* HfTi4Se10 in P-3m1, -1.6% biaxial strain in the (0001) plane: PBE+D3(BJ) volume per atom 20.7 A^3/atom
* Ca3AsSb in #221, under uniaxial strain of +1.2% in the [110] direction: PBE+D3(BJ) volume per atom 31.9 A^3/atom
* SnIn3Cu4 in #25, under uniaxial strain of +1.2% in the [001] direction: MACE-MPA-0 (machine-learned potential) energy relative to the unstrained structure 0.500 meV/atom, uniaxial normal stress (compression negative) 0.719 GPa
* Ti3CaBa2O9 in #38, biaxial ε∥ = +1.5%, (001) plane: DFT (PBE) reciprocal of the direction-averaged inverse hole effective mass 1.347 m0, energy relative to the unstrained structure 5.274 meV/atom, mean in-plane stress σ∥ (positive = tensile) 4.361 GPa
* In2Zn3Si3N8 in #6, under uniaxial strain of -1% in the [100] direction: DFT (PBEsol) volume per atom 11.5 A^3/atom
* TaTiC2 in #166: DFT (PBE) ρ0λ within the basal plane 9.710 10⁻¹⁶ Ω m², ρλ along the c-axis 9.230 10⁻¹⁶ Ω m²
* ordered Mg0.25Zn0.75O in #38, under uniaxial strain of +2% in the [100] direction: DFT (PBE) CBM effective mass 0.22 m0
* Mo4S4SeTe3 in Pm: HSE06 hybrid DFT calculated lowest direct bandgap 1.515 eV
* w-InN, +3% biaxial strain in (0001), no Poisson relaxation: GFN1-xTB (tight binding) energy relative to the unstrained structure 15.90 meV/atom, mean in-plane stress σ∥ (positive = tensile) 4.563 GPa
* FeMn in #123: DFT (PBEsol) (remark: doubtful) minimum optical phonon frequency ω_min at the Γ point (imaginary modes negative) 163.8 cm^-1
* CdSn3O4 in #99, fixed Sn3ZnO4 cell: DFT-LDA calculated band gap Eg 0.38 eV
* IrRu3O8 in #65, biaxial ε∥ = +1%, (010) plane: r2SCAN meta-GGA a-axis length 6.312 Å, unit-cell edge length b 6.410 Å, lattice parameter c 6.326 Å, theoretical density 8.089 g cm⁻³, ⟨dNN⟩ 1.952 Å, distance from oxygen to the closest atom in its first coordination shell 1.934 Å
* AlGaNP in #156: DFT (PBE) minimum optical phonon frequency ω_min at the Γ point (imaginary modes negative) 112.6 cm^-1
* SnSi4C5 in I-4: DFT (PBEsol) (remark: doubtful) CBM effective mass 0.31 m0
* W2Sn2Se5Te3 in #156: rev-vdW-DF2 calculated band gap Eg 0.00 eV
* AlB3N4 in #25, 1 GPa: HSE06+D3(BJ) calculated lowest direct bandgap 4.071 eV
* In3Sb in #25: DFT (PBE) volume per atom 28.3 A^3/atom
* TaBiCa2O6 in #87: r2SCAN meta-GGA calculated band gap Eg 2.81 eV
* SnZn2SiO6 in #146, biaxial ε∥ = +0.8%, (0001) plane: rigid-ion Morse (force field) energy relative to the unstrained structure 1.728 meV/atom, mean in-plane stress σ∥ (positive = tensile) 3.365 GPa
* ordered Sn0.5Ge0.5O in #31: MACE-MPA-0 (machine-learned potential) (remark: doubtful: it includes the strain energy of another functional's geometry) ΔEf -1.28 eV/atom
* ReWS2Se2 in #187, 6 GPa: r2SCAN+rVV10 (remark: doubtful) N(EF) 0.306 states/eV per atom
* GeBiSbTe4, two-dimensional structure, biaxially strained in plane by +2%: DFT (PBE) ⟨dNN⟩ 3.031 Å, vertical distance between the top and bottom atoms 11.05 Å, distance from antimony to the closest atom in its first coordination shell 3.044 Å, d_max from Sb to its first coordination shell 3.214 Å
* rock-salt BaTe in Fm-3m, +2.4% uniaxial strain along [001]: DFT (PBE) minimum optical phonon frequency ω_min at the Γ point (imaginary modes negative) 70.67 cm^-1, mean electronic dielectric constant ε∞ 5.914, n_avg (long-wavelength limit, mean over directions) 2.432 [observed: unstrained BaTe (Fm-3m): refractive index 2.379 (at 656 nm); unstrained BaTe (rock-salt, Fm-3m): electronic permittivity 5.66]
* TaSbV2O10 in #75, biaxial ε∥ = -0.8%, (001) plane: DFT (PBEsol) perpendicular strain ε⊥ along the (001) normal 0.139 %
* ordered Mg0.375Cd0.625 in #156, under uniaxial strain of -3% in the [1-100] direction: DFT (PBE) (remark: doubtful: the k-mesh, or the interpolation on it, may be too coarse) DOS within ~0.2 eV of EF 0.318 states/eV per atom
* Al4Pt3Ir in #6: PET-OMat-S (machine-learned potential) (remark: without LO-TO splitting) highest phonon wavenumber at q = 0 (without LO–TO splitting) 309 cm^-1
* TiSnSr2O6 in #123, 12 GPa: HSE06 hybrid DFT calculated band gap Eg 4.75 eV
* Pb4S2SeTe, two-dimensional structure: SCAN (remark: doubtful) E_vac − E_VBM 4.42 eV
* Zn2CdNiO4 in #38: DFT (PBE) ΔEf -1.02 eV/atom
* HfSSe, two-dimensional structure, biaxially strained in plane by +1.6%: PW91 energy relative to the unstrained structure 5.257 meV/atom, mean in-plane stress (σxx + σyy)/2 (negative in compression) 1.343 N/m
* face-centered cubic Pt, biaxial ε∥ = +1.2%, (111) plane: DFT-LDA a-axis length 3.915 Å, theoretical density 21.60 g cm⁻³, ⟨dNN⟩ 2.744 Å, distance from platinum to the closest atom in its first coordination shell 2.744 Å, d_max from Pt to its first coordination shell 2.792 Å, perpendicular strain ε⊥ along the (111) normal -1.407 % [observed: unstrained Pt (Fm-3m): density 21.4 g/cm³ (at STP); unstrained Pt (fcc, Fm-3m): a = 3.923 Å (298 K, X-ray diffraction)]
* Sn4PdAu3 in #164: DFT (PBE) DOS within ~0.2 eV of EF 0.320 states/eV per atom